Computed values

- cubic AlZnAgPd (space group P-43m, cubic): HSE06 hybrid DFT (remark: doubtful: it includes the strain energy of another functional's geometry) relative energy vs. F-43m ordering -11.78 meV per atom
- cubic ZnAuAs (space group P-43m, cubic): AM05 (remark: doubtful: it includes the strain energy of another functional's geometry) relative energy vs. F-43m ordering 67.26 meV per atom
- SnSiO4 (space group Pmma): MACE-MPA-0 (machine-learned potential) relative energy vs. F-43m ordering 13.18 meV per atom
- tetragonal InCuPdZr (space group P42/mmc, tetragonal): DFT (PBEsol) (remark: doubtful) relative energy vs. F-43m ordering 16.07 meV per atom
- cubic ZnCuScMg (space group P-43m, cubic): SCAN+rVV10 (remark: doubtful: it includes the strain energy of another functional's geometry) relative energy vs. F-43m ordering 53.44 meV per atom
- tetragonal CoTaGe (space group P42/mmc, tetragonal): RPA@r²SCAN relative energy vs. F-43m ordering 374.2 meV per atom
- tetragonal HgBaKSb (space group P4/nmm, tetragonal): MACE-MPA-0+D3(BJ) (machine-learned potential) relative energy vs. F-43m ordering 24.89 meV per atom
- tetragonal HoNaRbKF6 (space group P42/mmc, tetragonal): HSE06 hybrid DFT (remark: doubtful: it includes the strain energy of another functional's geometry) relative energy vs. F-43m ordering 57.30 meV per atom
- tetragonal PtCoMnMg (space group P42/mmc, tetragonal): HSE06 hybrid DFT (remark: doubtful: it includes the strain energy of another functional's geometry) relative energy vs. F-43m ordering 23.93 meV per atom
- MgZrRuRh (space group P4/nmm): BEEF-vdW (remark: doubtful: it includes the strain energy of another functional's geometry) relative energy vs. F-43m ordering -0.201 meV per atom
- IrRhZnAl (space group P42/mmc): rev-vdW-DF2 (remark: doubtful: it includes the strain energy of another functional's geometry) relative energy vs. F-43m ordering 13.58 meV per atom
- ScNbMnFe (space group P4/nmm): TM (remark: doubtful: it includes the strain energy of another functional's geometry) relative energy vs. F-43m ordering -32.94 meV per atom
- CaTiIrAl (space group P-42m): r2SCAN meta-GGA relative energy vs. F-43m ordering 76.25 meV per atom
- tetragonal CoFeTiSi (space group P4222, tetragonal): OFR2 (remark: doubtful: it includes the strain energy of another functional's geometry) relative energy vs. F-43m ordering 151.9 meV per atom
- tetragonal AlCoIrMn (space group P4/nmm, tetragonal): HSE06 hybrid DFT (remark: doubtful: it includes the strain energy of another functional's geometry) relative energy vs. F-43m ordering -10.63 meV per atom
- cubic GaFeMnW (space group P-43m, cubic): TPSS (remark: doubtful: it includes the strain energy of another functional's geometry) relative energy vs. F-43m ordering 34.27 meV per atom
- tetragonal GaCoFeV (space group P4/nmm, tetragonal): DFT (PBEsol) (remark: doubtful) relative energy vs. F-43m ordering -20.91 meV per atom
- AuSnSb (space group P4222): DFT (PBEsol) (remark: doubtful) relative energy vs. F-43m ordering 16.33 meV per atom
- tetragonal NiDySb (space group P42/mmc, tetragonal): PET-OMat-S (machine-learned potential) relative energy vs. F-43m ordering 419.7 meV per atom
- tetragonal CuRuTaMg (space group P4/nmm, tetragonal): PET-OMAD-S (machine-learned potential) relative energy vs. F-43m ordering -96.13 meV per atom
- cubic AlCoNbLi (space group P-43m, cubic): DFT-LDA (remark: doubtful: it includes the strain energy of another functional's geometry) relative energy vs. F-43m ordering 186.4 meV per atom
- cubic PtTiGe (space group P-43m, cubic): r²SCAN+rVV10 (remark: doubtful: it includes the strain energy of another functional's geometry) relative energy vs. F-43m ordering 335.1 meV per atom
- tetragonal InCuAuNi (space group P42/mmc, tetragonal): optB88-vdW (remark: doubtful: it includes the strain energy of another functional's geometry) relative energy vs. F-43m ordering -4.164 meV per atom
- tetragonal InRhRuHf (space group P4/nmm, tetragonal): DFT-LDA (remark: doubtful: it includes the strain energy of another functional's geometry) relative energy vs. F-43m ordering -11.25 meV per atom
- ZrNH (space group P4/nmm): SevenNet-l3i5 (machine-learned potential) relative energy vs. F-43m ordering 102.2 meV per atom
- GdPdBi (space group P42/mmc): SCAN+rVV10 (remark: doubtful: it includes the strain energy of another functional's geometry) relative energy vs. F-43m ordering 420.2 meV per atom
- tetragonal AlIrNbLi (space group P4/nmm, tetragonal): SCAN (remark: doubtful: it includes the strain energy of another functional's geometry) relative energy vs. F-43m ordering 490.0 meV per atom
- NaSrHfNbO6 (space group P42/mmc): HSE06 hybrid DFT relative energy vs. F-43m ordering 7.028 meV per atom
- tetragonal CoVGe (space group P42/mmc, tetragonal): LAK (remark: doubtful: it includes the strain energy of another functional's geometry) relative energy vs. F-43m ordering 286.8 meV per atom
- MgZrIrCo (space group P-43m): r2SCAN meta-GGA (remark: doubtful) relative energy vs. F-43m ordering -16.20 meV per atom
- tetragonal HgLiRbKF6 (space group P4/nmm, tetragonal): r²SCAN-L (remark: doubtful: it includes the strain energy of another functional's geometry) relative energy vs. F-43m ordering -0.906 meV per atom
- tetragonal MnNaKH6 (space group P42/mmc, tetragonal): AM05 (remark: doubtful: it includes the strain energy of another functional's geometry) relative energy vs. F-43m ordering 1.166 meV per atom